Computed values

Formula; Symmetry; System; Method; Remark; Result
diamond cubic Si; Fd-3m; H_i–v_Si complex, μ_tot(q = 0) = 1 μB, μ_tot(q = -1) = 2 μB; hybrid DFT (HSE06); "the spin is unsure; such values missed their lab check"; "lattice relaxation energy in charge state 0, starting from the relaxed structure of charge state -1 0.22 eV; Huang–Rhys S of the final charge state 0 after a vertical transition at the geometry of charge state -1 16; ħΩ (charge 0, 0/-1 configuration coordinate) 14 meV; lattice relaxation energy in charge state -1, starting from the relaxed structure of charge state 0 0.25 eV; Huang–Rhys S of the final charge state -1 after a vertical transition at the geometry of charge state 0 18; ħΩ (charge -1, 0/-1 configuration coordinate) 14 meV"
amorphous InGaZnO4; -; "O atom (bonded to 2 Ga and 1 Zn; 2.00 Å from the defect) at an O vacancy (charge +2; the missing O was bonded to 2 Ga and 1 Zn; nearest metals Ga at 1.6 Å, Zn at 1.9 Å, Zn at 2.5 Å, Ga at 2.8 Å and Zn at 3.1 Å)"; LAK on r2SCAN geometries; "such values missed their lab check; a learned potential made the glass; includes a lasting rearrangement of the glass"; C_Q(¹⁷O) 4.80 MHz
OCHNCHCO adsorbed on Cu(111); -; -; rev-vdW-DF2; this method missed its lab check; formation energy ΔE_f with respect to gaseous H2O, CH4, NH3 and H2 5.70 eV
electron-impact cracking of AlHFCl gas to AlFCl⁺ + H + 2e⁻; -; -; B2GP-PLYP-D3(BJ)//ωB97X-D3(BJ); not checked against measurements; minimum energy thermochemically required for the reaction at 0 K 11.71 eV
Pd2Si; P-62m; O migration by the interstitial mechanism, in the fastest direction, along [001]; r2SCAN + harmonic transition-state theory; "not checked against measurements; one saddle of the network is mostly a move of host atoms, with an assumed prefactor; reaching this path from the most stable site may cost more"; "common logarithm of the diffusion constant in m² s⁻¹ at 100 °C -21.0; common logarithm of the diffusion constant in m² s⁻¹ at 400 °C -14.7; common logarithm of the diffusion constant in m² s⁻¹ at 800 °C -11.8; effective activation energy of diffusivity, −k_B d(ln D)/d(1/T), at 400 °C 1.05 eV; log10 of the diffusion pre-exponential factor D_0 (m²/s) at 400 °C -6.9"
aqueous cleavage of the Al-O bond of Al(OH)2(H2O)-OSi(OH)3 (a cluster model of a silicate of Al) by NH2OH (by its O); -; 3 added explicit waters, c(etchant) = 1 mol/L, via initial addition of the new group to the metal; r2SCAN-D4/SMD//B3LYP-D4; "this method missed its lab check; the change with temperature is unreliable; the metal has fewer neighbors than in many solids, so may react far more easily than its film; the metal may hold too few waters; ωB97M-V's barriers on metals are below measured ones; forms with a further bridge, which can be much lower, were left out"; log10 k (Eyring, per bond, k in s⁻¹, 80 °C, 1 M etchant) 5.9
RhCl(PF3)2* → RhCl(PF3)* + PF3* on Rh(111) precovered with 6.4 Cl atoms/nm²; -; slab area 1.57 × 10⁻¹⁴ cm² per cell; harmonic transition-state theory on r2SCAN+rVV10//rev-vdW-DF2; "the same calculation in rev-vdW-DF2 missed its lab check on clean surfaces' barriers; the saddle has no imaginary mode on a rigid slab; the saddle is mainly another motion than the bond's breaking; the slab's lower magnetic state isn't used; may be too fast, as any rise to the separated fragments isn't counted"; "decadic logarithm of the forward rate coefficient in s⁻¹ at 200 °C -1.9; decadic logarithm of the forward rate coefficient in s⁻¹ at 300 °C 0.7; decadic logarithm of the forward rate coefficient in s⁻¹ at 400 °C 2.6"
reaction Si2H6* + Br* → SiH3SiH2* + HBr* on Si-terminated ZrSi2(021) (axes c < a < b); -; -; harmonic transition-state theory on rev-vdW-DF2; "this method missed its lab check on barriers; probably too high; only an estimate, as no saddle converged"; log₁₀(k_−1/s⁻¹), reverse step, per site with θ = 1 for each reacting adsorbate, T = 300 °C 11.0
Ru(0001) with one hcp-bound O atom per four top-layer Ru atoms (2×2 periodicity); -; "surface Ru atom (bonded to 9 Ru, and to Cl of the adsorbate; 1.2 Å below the adsorbate-free surface's top heavy atom) beside intact adsorbed SiMe2Cl2, coverage = 0.99/nm2"; RPBE ΔSCF on r2SCAN+rVV10 geometries; "its lab check passed, but had no case like this; at best metastable, as a reacted form is lower"; "Ru 3d5/2 binding energy (referenced to the Fermi level, calibrated to one measured line) 279.62 eV; Ru 3d5/2 core-level shift with respect to the substrate line -0.37 eV"
additional Mo atom dissolved in a-SiC:H (42% H); -; Fermi level in the centre of the gap; DFT (r2SCAN); "not checked against measurements; the glass is a bond-switching model; no lower charge was tried"; energetically favoured charge state 0.00 e
amorphous SiO2 with 4.1 OH per nm²; -; "reaction [C2H3O2]* + AlMe2(OiPr) → Me* + [C2H3O2]AlMe(OiPr) (AlMe2(OiPr) = isopropoxodimethylaluminium) at a full inhibitor layer of acetic acid (bound by AcOH + OH* → C2H3O2* + H2O; 3.4 per nm²), less one molecule per cell,, 1.45 nm² cell, gas at 10 Pa"; transition-state theory on HSE06-D3(BJ)//r2SCAN+rVV10; "not checked against measurements; a higher saddle may lie on the way; an unconfirmed saddle; one patch of a glass that a learned potential made; the slab has a lower form; with estimated vibrations"; common logarithm of the forward reaction rate coefficient (per second, from the adsorbed state) at 250 °C -2.9
monoclinic ZrO2; -; C_O–C_O complex, energetically preferred configuration in each charge state; hybrid DFT (HSE06); "the supercell may bias an open shell's anisotropy; its two charges lie on unlike sites or axes; not checked against measurements"; "thermodynamic transition level ε(+1/0) relative to the valence band maximum at a hydrostatic volumetric strain of -1.5% 3.800 eV; thermodynamic transition level ε(+1/0) relative to the valence band maximum under -2% biaxial strain in the (001) plane 3.633 eV; thermodynamic transition level ε(+1/0) relative to the valence band maximum under +2% biaxial strain in the (001) plane 3.692 eV; (+1/0) charge transition level above the VBM at -1% strain under uniaxial stress along [100] 3.633 eV; (+1/0) charge transition level above the VBM at +1% strain under uniaxial stress along [100] 3.735 eV"
Pt(acac)2 adsorbed on Si-terminated PtSi(011) (axes b < a < c); -; acac: acetylacetonate; rev-vdW-DF2; -; "adsorption zero-point energy difference, adsorbed minus free state -0.05 eV; net charge of the adsorbed species by Bader analysis -0.79 e; ΔΦ_ads at an area of 1.58 nm² per adsorbate -1.30 eV; harmonic ν_max of the adsorbate 3109 cm-1"
aqueous cleavage of the Si-O bond of Si(C2H5)(OH)2-OSiH3 (a cluster model of a low-k film or a silane's monolayer) by HF with H3O⁺; -; 3 more waters included explicitly, 1 mol dm⁻³ etchant with its components already associated, proceeds associatively; r2SCAN-D4/SMD//B3LYP-D4; this method missed its lab check; "overall free-energy barrier ΔG‡ (25 °C, largest climb from the reactants or any earlier minimum) 60.6 kJ/mol; log10(k_Eyring/s⁻¹) per bond at 25 °C with 1 mol/L pre-associated etchant 2.2"
gas-phase reaction MoOCl4 + Si(OSiH3)3 → MoCl4 + Si(O)(OSiH3)3; -; "second reactant: a molecular model of an E′ centre, which is a threefold Si with an unpaired electron; surface modeled: silica"; ωB97M-V//ωB97X-D3(BJ); "not checked against measurements; the pair has a much lower bound form, so the molecule may stay on the site instead"; "Δ_rH(298 K) -83.7 kJ/mol; reaction Gibbs energy Δ_rG at 100 °C and 1 bar -91.0 kJ/mol; reaction Gibbs energy Δ_rG at 200 °C and 1 bar -92.3 kJ/mol; reaction Gibbs energy Δ_rG at 300 °C and 1 bar -93.6 kJ/mol; reaction Gibbs energy Δ_rG at 400 °C and 1 bar -94.7 kJ/mol"
GaAs; F-43m; equitriaxial tensile stress state; HSE06 on r2SCAN geometries; not checked against measurements; ideal isotropic tensile strength (estimated at the strain where the r2SCAN stress peaks) 11.1 GPa
F_O defect in an MIM stack of orthorhombic Hf0.5Zr0.5O2 between W(001) electrodes; -; at interface 2, 2.2 Å away from the last atomic plane of the electrode, bonded to 1×W and 2×Zr, 7.5×10¹³ cm⁻²; LAK; "one site in one model; includes a wider rearrangement of the stack; not checked against measurements"; E^f at E_F of the metal electrode, vs. F2 and O2 molecules 0.18 eV
the aqueous equilibrium [Au(H2O)4]³⁺ + C2H4NO2⁻ ⇌ [Au(C2H5NO2)(OH)(H2O)2]²⁺ + H2O; -; ligand, in any protonation state: glycinate; PBE0-D3(BJ)/SMD//B3LYP-D4 with 12 explicit outer waters; "the same calculation in ωB97M-V/SMD missed its lab check; the method's mean absolute error on like measurements is 2.2 log units; a structure keeps a stray imaginary mode"; lg K for complex formation at 25 °C 18.8
the aqueous reaction H2O + Si(OH)(PH2)(SiH3)2 → Si(OH)2(PH2)(SiH3) + SiH4; -; undissociated molecules at 1 mol/L in pure water, no explicit solvent; LC-ωPBE-D3(BJ)/SMD//B3LYP-D4; checked against only a few measurements; Δ_rG(25 °C) -92.3 kJ/mol
Si2N2O; Cmc21; O on N's site next to a vacancy of N, charge +1, spin 1/2, about C1 symmetry, nucleus: Si with 1 O at 1.62 Å and 2 N at 1.71 to 1.73 Å, 3.31 Å from the atom with the most spin; r2SCAN on HSE06 geometries; "this charge is never the stable one; the isotropic part lacks core polarization"; "²⁹Si isotropic hf coupling (A_xx + A_yy + A_zz)/3 -247 MHz; silicon-29 dipolar hyperfine coupling constant (A∥ − A_iso)/2 -18.2 MHz"
In-Ga-Zn oxide (amorphous, 1:1:4 metal atomic ratio); -; "H atom (neighbours Zn at 1.65 Å (which has 3 O), In at 2.04 Å (5 O); nearest O at 2.54 and 2.66 Å) at interstitial H (charge -1; as H on metal; nearest metals Zn at 1.7 Å, In at 2.0 Å, Zn at 2.4 Å, Zn at 3.1 Å and Ga at 3.3 Å)"; DFT (r2SCAN); "such values missed their lab check, which had only other elements; a learned potential made the glass; usually not the lowest form at this charge"; "C_Q (e²qQ/h) of ²H 0.053 MHz; quadrupolar asymmetry 0.40"
gas-phase reaction BiCl2(NEt2) → BiCl2 + NEt2; -; -; PBE0-D3(BJ); -; "r(Bi-N), leaving ligand, reactant geometry 2.107 Å; overall Wiberg-Mayer bond order between the leaving ligand and the rest of the complex 0.91; relaxed force constant of the dissociating bond 235 N/m; q_Bader(LG), reactant (LG = leaving group) -0.40 e; D_e to unrelaxed fragments 220 kJ/mol"
hydroxyl-covered monoclinic HfO2(-111) with OH densities of 2.3 nm⁻² (terminal) and 2.3 nm⁻² (bridging); -; "surface O atom (bonded to 2 Hf, and to Hf of the adsorbate; 0.6 Å below the adsorbate-free surface's top heavy atom; one of 2 alike) beside the adsorbed product of the step O-H* + (O)2Hf(C5H5)(NMe2)* → (O)3Hf(C5H5)* + HNMe2 (earlier: HfCp(NMe2)3 binds at O-H and loses NMe2 as HNMe2, then the grafted group loses NMe2 as HNMe2 to another O-H), coverage = 0.76/nm2"; r2SCAN+rVV10; the product may have lower forms; "min. O-Hf bond distance 2.12 Å; longest O–Hf bond 2.22 Å; substrate–adsorbate bond distance d(O–Hf) 1.97 Å"
short-circuited metal-insulator-metal stack (metal: Ta(110), insulator: wurtzite AlN(0001)); -; 8 cation layers, mismatch taken up by straining the bcc Ta, abrupt interfaces, no domain walls; TASK on r2SCAN+rVV10 geometries; "the same calculation in r2SCAN+rVV10 missed its lab check; includes any change in the interface's bonding"; Φ_n(P away from electrode) − Φ_n(P toward electrode) -0.80 eV
In-Ga-Zn oxide (amorphous, 1:3:6 metal atomic ratio); -; "O atom (bonded to 2 In, 1 Ga and 1 Zn; 2.98 Å from the defect) at an O vacancy (charge 0; the missing O was bonded to 1 In, 2 Ga and 1 Zn; nearest metals Ga at 1.6 Å, Ga at 1.7 Å, Zn at 1.8 Å, In at 2.8 Å and Ga at 3.2 Å)"; DFT (r2SCAN); "not checked against measurements; a learned potential made the glass; with the core hole its sign may differ"; "initial-state O 1s core-level binding energy shift relative to the O average in the defect-free film 0.69 eV; initial-state O 1s core-level shift (CLS) from the same atom's binding energy in the pristine structure 0.02 eV"
amorphous In-Ga oxide (In:Ga = 3:1); -; "Ga atom (bonded to 4 O; 2.89 Å from the defect) at an O vacancy holding two H (charge 0; as two H on metals; the missing O was bonded to 1 In and 2 Ga; nearest metals Ga at 1.8 Å, In at 2.2 Å, Ga at 2.5 Å, Ga at 2.9 Å and Ga at 3.5 Å)"; HSE06 on r2SCAN geometries; "such values missed their lab check; a learned potential made the glass"; ⁷¹Ga QCC (C_Q) 11.5 MHz
interstitial O at the Σ9 (114)[1-10] symmetric tilt grain boundary in bcc W; -; one O atom per 0.21 nm² of boundary, pulled along its normal at 0 K with the lateral lattice held, 34-site bicrystal 4.5 Å across at its narrowest with boundaries 13 Å apart, strain counted from the clean bicrystal's length, tension positive; RPBE; not fully relaxed; normal stress σ_n (ε = 15%) 12.7 GPa
gaseous 1-dimethylamino-2-propanol (Hdmap); -; N atom (bonded to 3 C), isolated gas-phase molecule; HSE06 ΔSCF on r2SCAN+rVV10 geometries; -; "binding energy E_b of the nitrogen 1s level with respect to the vacuum level on a scale anchored to one measured peak 405.01 eV; ΔBE(N 1s) vs. gas-phase NH3 (reference N bonded to 3 H) -0.51 eV"
bare Mo(110) surface; -; "MoOF4 adsorbed on a full inhibitor layer of aniline (bound by aniline → C6H6N* + ½ H2; 2.6 per nm²), less one molecule per cell,, 1.54 nm² of surface per supercell"; r2SCAN+rVV10; not checked against measurements; molecular adsorption energy (negative if bound) -4.89 eV
reaction CH3CH2C(O)CCHCHCH* + O* → CH3CH2C(O)CCHCHC* + OH* on the Co(0001) surface; -; -; harmonic transition-state theory on optB88-vdW//rev-vdW-DF2; the same calculation in rev-vdW-DF2 missed its lab check on barriers; "log10 of the site-normalized forward rate constant in s⁻¹ at unit coverages, 200 °C 1.1; log10 of the site-normalized forward rate constant in s⁻¹ at unit coverages, 300 °C 3.2; log10 of the site-normalized forward rate constant in s⁻¹ at unit coverages, 400 °C 4.7; log₁₀(k_−1/s⁻¹), reverse step, per site with θ = 1 for each reacting adsorbate, T = 300 °C 4.9"
initially bare bixbyite In2O3(111), after replacing 5.1 O per nm² by S; -; reaction O(surface) + H2S(g) → S(surface) + H2O(g), periodic surface cell, 1.78 nm² in area; rev-vdW-DF2//r2SCAN+rVV10; not checked against measurements; "coverage-averaged reaction energy, 0 → this coverage -0.97 eV; ΔE_r averaged over the coverage interval starting at 3.4 nm⁻² and ending at this coverage -0.66 eV"
pair of neutral B and Sn atoms in vacuum; -; lowest electronic state identified; scalar-relativistic r2SCAN; -; "energy of the highest occupied orbital at an internuclear distance of 0.125 Å -1.34 eV; energy of the highest occupied orbital at an internuclear distance of 0.15 Å -6.28 eV; energy of the highest occupied orbital at an internuclear distance of 0.2 Å -6.72 eV; energy of the highest occupied orbital at an internuclear distance of 0.25 Å -6.81 eV; energy of the highest occupied orbital at an internuclear distance of 0.3 Å -6.92 eV; energy of the highest occupied orbital at an internuclear distance of 0.35 Å -6.99 eV"